DFT results

DFT-PBEsol predicts that tetragonal YAu2Al2 in I4/mmm (remark: without LO-TO splitting) has a top zone-centre optical mode of 318 1/cm.
DFT-PBEsol predicts that tetragonal NbFeNiGa in I-4m2 (remark: without LO-TO splitting) has a top zone-centre optical mode of 266 1/cm.
PET-OMAD-S+D3(BJ) (machine-learned potential) gives orthorhombic Ga3NPAs in Imm2 (remark: without LO-TO splitting) a top zone-centre optical mode of 467 1/cm.
rVV10 predicts that Hf2TaSe4Te2 in C2/m (remark: without LO-TO splitting) has a top zone-centre optical mode of 209 1/cm.
DFT-PBEsol gives tetragonal VPd2Cu in P4/mmm (remark: without LO-TO splitting) a top zone-centre optical mode of 266 1/cm.
DFT-PBEsol gives VMo3Ga2C2 in P3m1 (remark: without LO-TO splitting) a top zone-centre optical mode of 670 1/cm.
PET-MAD-S 1.6 (machine-learned potential) predicts that rhombohedral RbBrF2 in R-3m (remark: without LO-TO splitting) has a top zone-centre optical mode of 479 1/cm.
DFT (LDA) predicts that trigonal Ge2Bi2S5 in P-3m1 (remark: without LO-TO splitting) has a top zone-centre optical mode of 276 1/cm.
MEAM (force field) predicts that tetragonal Mn2Co in I41/amd (remark: not the ground state; without LO-TO splitting) has a top zone-centre optical mode of 222 1/cm.
MACE-MPA-0 (machine-learned potential) gives tetragonal Ag9Cu in P4/m (remark: without LO-TO splitting) a top zone-centre optical mode of 151 1/cm.
DFT-PBEsol gives Mn2ZnGa in Fm-3m (remark: without LO-TO splitting) a top zone-centre optical mode of 262 1/cm.
SevenNet-0 (machine-learned potential) predicts that tetragonal CsNa2CuS2 in I4/mmm (remark: without LO-TO splitting) has a top zone-centre optical mode of 401 1/cm.
PET-OMat-S (machine-learned potential) predicts that hexagonal HfPdNiAl in P63mc (remark: without LO-TO splitting) has a top zone-centre optical mode of 327 1/cm.
SevenNet-l3i5 (machine-learned potential) predicts that rhombohedral CaAgF3 in R3c (remark: without LO-TO splitting) has a top zone-centre optical mode of 377 1/cm.
PET-MAD-S 1.6 (machine-learned potential) predicts that orthorhombic ZrAsS in Immm (remark: without LO-TO splitting) has a top zone-centre optical mode of 317 1/cm.
rVV10 gives trigonal Mg2Ga2S2Se3 in P-3m1 (remark: without LO-TO splitting) a top zone-centre optical mode of 415 1/cm.
DFT-PBEsol predicts that tetragonal CsLiMgS2 in I-4m2 (remark: without LO-TO splitting) has a top zone-centre optical mode of 397 1/cm.
DFT-PBEsol gives tetragonal Ti2TaSn in P4/mmm (remark: without LO-TO splitting) a top zone-centre optical mode of 251 1/cm.
MACE-MPA-0 (machine-learned potential) predicts that Ir2CoPt in R3m (remark: without LO-TO splitting) has a top zone-centre optical mode of 227 1/cm.
DFT-PBEsol gives tetragonal FeCoZn in I4mm (remark: without LO-TO splitting) a top zone-centre optical mode of 275 1/cm.
PET-OMat-S (machine-learned potential) predicts that Y8IrZn2 in C2/m (remark: without LO-TO splitting) has a top zone-centre optical mode of 177 1/cm.
PET-MAD-S 1.6 (machine-learned potential) predicts that Mg3La3Pt2Pd in P-62m (remark: without LO-TO splitting) has a top zone-centre optical mode of 253 1/cm.
DFT-PBEsol gives monoclinic Ta2WGe3Si3 in C2 (remark: without LO-TO splitting) a top zone-centre optical mode of 375 1/cm.
DFT-PBEsol predicts that orthorhombic La3Ga3Ge in Imm2 (remark: without LO-TO splitting) has a top zone-centre optical mode of 238 1/cm.